Simulation summary

Within HSE06 hybrid DFT, oxygen vacancy near the a-HfO2/a-SiO2 interface (2.7 Å inside amorphous HfO2 from interface 1, site with 3 bonds to Hf, E_F set at E_V of amorphous HfO2, exchange with O2 molecules) (remark: one site in one model; not checked against measurements) is found to have a formation energy of the defect with charge q = 0 of 6.53 eV.
CH2CH* → C2H2* + H* on Ir(111) was studied in harmonic transition-state theory on RPBE//rev-vdW-DF2, where its log10(k_f/s⁻¹) at 200 °C equals 10.0, its log10(k_f/s⁻¹) at 300 °C equals 10.5, its log10(k_f/s⁻¹) at 400 °C equals 10.9 and its log10 of the reverse reaction rate per site in s⁻¹ at unit coverages and 300 °C equals 6.9.
Within B3LYP-D4/C-PCM, the third transition state in the aqueous cleavage of the Si-N bond of Si(NH2)2F-NHSiH3 (a cluster model of silicon nitride) by HCl (3 further explicit waters, etchant at 1 mol/L, its parts already together, associative path; at this point: H transfer) is found to have a Si-N bond distance (bond to the leaving group) of 1.808 Å and a magnitude of the imaginary vibrational frequency of 858 cm⁻¹.
Within ωB97M-V/C-PCM//B3LYP-D4, the aqueous cleavage of the Si-H bond of Si(BH3⁻)(SiH3)(OH)-H (a cluster model of silicon with boron) by water (direct reaction in pure water with 3 more waters included explicitly, no intermediate adduct) (remark: this method missed its lab check) is found to have an activation free energy at 25 °C (largest rise from the reactants or any earlier minimum) of 152.9 kJ mol⁻¹ and a log10 of the pseudo-first-order Eyring rate constant per bond in s⁻¹ at 25 °C in pure water of -14.0.
Within HSE06 on r²SCAN+rVV10 geometries, TiO2 in the rutile structure with Si occupying 1 of the Ti sites in 8 formula units ((001) epilayer with +2% biaxial strain, sp. gr. C2) (remark: not checked against measurements) is found to have a calculated band gap of 3.5 eV.
the gas-phase dissociative ionization e⁻ + Mo(O)Et → MoO⁺ + C2H5 + 2 e⁻ was studied in r²SCAN-D4//ωB97X-D3(BJ) (remark: not checked against measurements; a ground state's spin is unsure), where its thermodynamic threshold energy at 0 K equals 10.24 eV.
Within LAK + Boltzmann transport with a constant mean free path, Li2RhGa [F-43m] (r2SCAN structure) (remark: not checked against measurements) is found to have a three-axis average of the transverse orbital MR at a field-mean free path product of 100 T nm of 0.61 %, a three-axis average of the transverse orbital MR at a field-mean free path product of 1000 T nm of 21 %, an orbital Δρ/ρ (B ∥ I, three-axis average, Bℓ = 100 T nm) of 0.21 % and an orbital Δρ/ρ (B ∥ I, three-axis average, Bℓ = 1000 T nm) of 5.3 %.
An In atom (bonded to 6 O at 2.10 to 2.28 Å) in amorphous oxide with a metal composition of In:Ga:Zn = 3:1:1 (defect-free, melt-quenched sample 1) was studied in HSE06 on r²SCAN geometries (remark: such values missed their lab check, which had only other elements; a learned potential made the glass), where its ¹¹⁵In C_Q equals -235 MHz.
P in place of one Si atom 2.7 Å below the Si-terminated hexagonal MoSi2(10-11) surface was studied in rev-vdW-DF2, where its P z-coordinate relative to the top atoms of the clean slab (positive towards vacuum) equals -2.66 Å, its off-center displacement of P equals 0.07 Å, its shortest d(P–Mo) equals 2.49 Å, its shortest d(P–Si) equals 2.56 Å, its QTAIM charge of P equals -0.72 e and its maximal displacement magnitude among host atoms equals 0.13 Å.
Within r2SCAN meta-GGA, the Ni-rich antiphase boundary on (1 1 1) with displacement vector 1/2[1 -1 1] in CsCl-type NiAl is found to have an excess volume per area (against the perfect crystal with as many atoms) of 0.04 Å, a nearest-neighbor Al-Al distance (shortest) of 2.57 Å, a closest Al-Ni approach of 2.44 Å and a nearest-neighbor Ni-Ni distance (shortest) of 2.52 Å.
the N2 interstitial in amorphous In-Zn oxide with a cation ratio of In:Zn = 1:5 (for E_F at the CB minimum and a reservoir of N2 gas, at the edge of a void where it settles at charge 0 as undissociated N2, one N having zero metal coordination and its partner attached to Zn at 2.21 Å) was studied in HISS (remark: a learned potential made the glass; not checked against measurements; without dispersion; one site in one model), where its formation energy at charge 0 equals 1.56 eV.
The Sn_Si-O_i associate in quartz (SiO2) [No. 154] (charge -2, atom: Si with 5 O at 1.68 to 1.81 Å, 1.8 Å from the defect) was studied in HSE06 ΔSCF on r²SCAN geometries (remark: such values missed their lab check; the frozen core may make Si's shifts 10 to 20% too large), where its Si 2p binding energy shift with respect to the pristine bulk equals -2.84 eV.
An O atom (neighbours Ga at 1.87 Å (which has 3 O), In at 2.10 Å (5 O), Zn at 2.10 Å (5 O), Ga at 2.11 Å (5 O); 3.08 Å from the defect) at an O vacancy (charge +1; the missing O was bonded to 2 Ga and 1 Zn; nearest metals Ga at 1.7 Å, Zn at 1.9 Å, In at 2.8 Å, Ga at 2.8 Å and In at 3.4 Å) in amorphous InGaZnO4 was studied in r2SCAN meta-GGA (remark: not checked against measurements; a learned potential made the glass; this form is never the stable one in HSE06), where its isotropic ¹⁷O hyperfine constant a_iso equals -35.4 MHz, its principal ¹⁷O hyperfine coupling constant of smallest magnitude equals -23.6 MHz, its intermediate-magnitude principal value of the ¹⁷O hyperfine tensor equals -23.8 MHz and its principal value of A(¹⁷O) with the largest magnitude equals -58.8 MHz.
Within HSE06 hybrid DFT, a near-interface V_Si in the Si(001)/SiO2 system, interface model 3 (in the silicon, 3.4 Å away from interface 1) (remark: one site in one model; a nearby site is lower; a lower state of another sort isn't counted; includes a wider rearrangement of the stack; this method missed its lab check) is found to have an E(0/-1) − E_V, with E_V of Si of 0.91 eV.
the aqueous-phase ligand substitution step [GeF3(OH)3]²⁻ + HF ⇄ [GeF4(OH)2]²⁻ + H2O was studied in LC-ωPBE-D3(BJ)/SMD//B3LYP-D4 with no outer waters (remark: not checked against measurements, and ωB97M-V/SMD's mean absolute error on binding constants is 8.1 log units), where its logarithmic equilibrium constant log K at 25 °C equals 10.0.
Within DFT (PBEsol), wurtzite GaN with Mg on 25% of the cation sites and Nb on 12.5% of the cation sites (stress-free, one quasi-random Ga30Mg12Nb6N48 cell, single domain) (remark: not checked against measurements) is found to have a C11 of 265 GPa, a C12 of 117 GPa, a C13 of 98 GPa, a C33 of 243 GPa and a C44 of 69 GPa.
gaseous SnCl3(NEt2) (name: trichloro(diethylamido)tin) was studied in B2GP-PLYP-D3(BJ)//ωB97X-D3(BJ) (remark: not checked against measurements), where its vertical ionisation energy (VIE) equals 8.81 eV, its vertical electron affinity equals 0.52 eV, its electron affinity E(optimized neutral) − E(optimized anion) equals 1.89 eV and its vertical detachment energy (VDE) of the anion equals 3.13 eV.
gaseous PH(SiH3) (name: hydrido(silyl)phosphorus) was studied in ωB97X-D3(BJ), where its Hirshfeld partial charge on phosphorus equals -0.03 e, its net Hirshfeld charge on the single-atom hydrogen ligand of the central phosphorus equals 0.00 e, its Hirshfeld charge on SiH3 equals 0.03 e, its unpaired spin population on phosphorus from Hirshfeld analysis equals 0.86, its unpaired spin population on the terminal H of the central P from Hirshfeld analysis equals 0.03 and its sum of Hirshfeld atomic spin populations over the silyl ligand equals 0.11.
a parallel bilayer of MoSe2 on WSe2 midway between AbA BcB and AbA CaC stacking (stacking written bottom first, anions in caps, coherently strained layers, applied E_z = D/ε_0 with +z up the layer normal, fixed geometry) was studied in DFT-LDA (remark: not checked against measurements), where its ΔE_tot w.r.t. AbA BcB stacking at an applied E-field of -2 V/nm equals 21.05 meV per unit cell, its ΔE_tot w.r.t. AbA BcB stacking at an applied E-field of -1 V/nm equals 20.70 meV per unit cell, its ΔE_tot w.r.t. AbA BcB stacking at an applied E-field of -0.4 V/nm equals 20.48 meV per unit cell, its ΔE_tot w.r.t. AbA BcB stacking at an applied E-field of 0 V/nm equals 20.34 meV per unit cell, its ΔE_tot w.r.t. AbA BcB stacking at an applied E-field of 0.4 V/nm equals 20.18 meV per unit cell and its ΔE_tot w.r.t. AbA BcB stacking at an applied E-field of 1 V/nm equals 19.95 meV per unit cell.
tetragonal WSi2 [No. 139] (C11b, tension ∥ [110], all other σ_ij = 0) was studied in r2SCAN meta-GGA (remark: past the first instability in r2SCAN), where its stiffness of the softest long-wavelength acoustic mode at a tensile strain of 12.5% equals 79.0 GPa, its stiffness of the softest long-wavelength acoustic mode at a tensile strain of 15% equals -119.2 GPa and its stiffness of the softest long-wavelength acoustic mode at a tensile strain of 17.5% equals -25.9 GPa.
An In atom (bonded to 6 O; 4.00 Å from the defect) at interstitial H (charge +1; as a hydroxyl; nearest metals In at 2.7 Å, Ga at 2.7 Å, In at 2.7 Å, Ga at 2.8 Å and In at 2.9 Å) in amorphous In-Ga oxide (In:Ga = 1:1) was studied in r2SCAN meta-GGA (remark: not checked against measurements; a learned potential made the glass; includes a lasting rearrangement of the glass; without the cell's charged background, about 0.2 eV higher per unit of positive charge; with the core hole its sign may differ), where its In 1s binding energy shift in the initial-state approximation, relative to the In mean in the pristine film equals 0.47 eV and its initial-state In 1s core-level binding energy shift relative to the same atom in the defect-free structure equals 0.16 eV.
The reaction N-H* + AlCl3 → N-AlCl2* + HCl on amorphous Si3N4 with 4.3 NH2 and 4.3 NH per 100 Å² of surface (at a gas pressure of 10 Pa, in a 1.16 nm² simulation cell) was studied in transition-state theory on r²SCAN+rVV10 (remark: this method missed its lab check on sticking probabilities; its edge-sharing tetrahedra may be unusually reactive; one patch of a glass that a learned potential made; the slab has a lower form), where its Arrhenius activation energy of the reaction from the adsorbed state at 250 °C equals 1.11 eV, its base-10 logarithm of the Arrhenius A factor for reaction from the adsorbed precursor state in s⁻¹ at 250 °C equals 12.4, its log k (base 10, k in s⁻¹) for the surface reaction from the adsorbed state at 250 °C equals 1.6 and its log10 of the reactive sticking probability at 250 °C equals 0.0.
gaseous nPr (name: propyl radical) was studied in ωB97M-V//ωB97X-D3(BJ) (remark: the ion is at best metastable), where its C 2p weight in the excess-electron MO of the relaxed anion equals 85 %, its C 2s weight in the excess-electron MO of the relaxed anion equals 9 % and its RMS radius of the excess-electron orbital in the relaxed anion equals 1.8 Å.
Within r²SCAN on r²SCAN+rVV10 geometries, a substrate-free ZrO2 film with a thickness of 6 cation layers, cut parallel to the (100) plane of the polar Pca21 crystal (polar axis c, 1×2 cell, bare, doped with 1 Al for Zr and 1 interstitial H per 51 Å² cell, dopants in the second cation layer) (remark: the same calculation in r2SCAN+rVV10 missed its lab check; the doped film is only metastable; the doped film is only metastable with the dopants in the middle) is found to have an Al segregation energy with respect to the middle of the slab (negative values favor segregation) of -0.246 eV per Al.
The reaction In(CH3)3(g) → In(CH3)2* + CH3* (dissociative adsorption; In(CH3)2 goes to the As atom and CH3 to the Ga atom) at two top atoms that surface each other across a trough (bare Ga and bare As) on GaAs(110) clean surface (surface cell area 1.35 nm²) was studied in RPBE//r²SCAN+rVV10 (remark: not checked against measurements), where its reaction energy ΔE, separated reactants → product equals -0.16 eV.
interstitial H in amorphous In-Zn oxide (In:Zn = 2:1) (168-atom sample no. 6) was studied in r²SCAN + transition-state theory (remark: a learned potential made the glass; not checked against measurements), where its D_H/D_D at 100 °C equals 2.8, its D_H/D_D at 200 °C equals 2.1, its D_H/D_D at 300 °C equals 1.9 and its D_H/D_D at 400 °C equals 1.7.
A surface N atom (bonded to H and 3 Al; level with the adsorbate-free surface's top heavy atom) beside reacted EtOH (split into C2H5O (on Al) and H (on N)) on clean AlN(10-10) surface (adsorbed at a surface density of 1.08 × 10¹⁴ per cm²) was studied in r²SCAN+rVV10 (remark: other products may be lower), where its r(N-H) equals 1.02 Å, its smallest bond length d(N–Al) equals 1.87 Å and its longest N–Al bond length equals 1.92 Å.
Within r²SCAN+rVV10, an adatom of In on free-standing monolayer phosphorene is found to have a stable charge state at midgap Fermi level of 1 e.
A Pd_C center in 3C-SiC (+2 charge state, 1 × 10²⁰ defects per cm³, at 300 K within the relaxation time approximation, excluding scattering by free carriers) was studied in r²SCAN + T-matrix and Boltzmann transport (remark: this method missed its lab check on dopants that give free carriers; the defect's scattering is probably a little low; may not be converged in the phonon mesh), where its phonon frequency at 50% thermal conductivity accumulation equals 4.7 THz and its phonon MFP Λ at κ_cum/κ_L = 50% equals 270 nm.
Ge (Fd-3m) with Bi on 1.56% of the Ge sites (6.8×10²⁰ cm⁻³) (periodic array of neutral dopants, at the undoped r2SCAN lattice, no spin-orbit coupling, conduction band edge taken at L) was studied in TASK on r²SCAN geometries (remark: the same calculation in HSE06 missed its lab check; the band edge that is followed isn't the host's outermost in this method), where its calculated change in E_g with doping (host-like valence edge to host-like conduction edge) equals -0.053 eV.
A Se_O center in rock salt MgO (1 × 10²⁰ neutral defects per cubic centimeter) was studied in HSE06 (partly with r²SCAN force constants) + T-matrix and Boltzmann transport (remark: the same calculation in r2SCAN missed its lab check), where its mean phonon scattering rate at 2 THz due solely to defect-induced IFC changes equals 0.23 ns⁻¹, its mean phonon scattering rate at 3 THz due solely to defect-induced IFC changes equals 1.6 ns⁻¹, its mean phonon scattering rate at 4 THz due solely to defect-induced IFC changes equals 7.7 ns⁻¹, its mean phonon scattering rate at 6 THz due solely to defect-induced IFC changes equals 200 ns⁻¹, its mean phonon scattering rate at 8 THz due solely to defect-induced IFC changes equals 200 ns⁻¹ and its mean phonon scattering rate at 12 THz due solely to defect-induced IFC changes equals 240 ns⁻¹.
Within HSE06-D3(BJ)//r²SCAN+rVV10, tetrakis(dimethylamido)hafnium adsorbed on a full inhibitor layer of (dimethylamino)trimethylsilane (bound by SiMe3(NMe2) + H* → SiC3H9* + C2H7N; 2.7 per nm²) on a-WO3 with 4.1 OH/nm² (W native oxide model) (1.46 nm² surface unit cell) (remark: not checked against measurements; one patch of a glass that a learned potential made) is found to have a molecular adsorption energy (negative if bound) of -0.76 eV.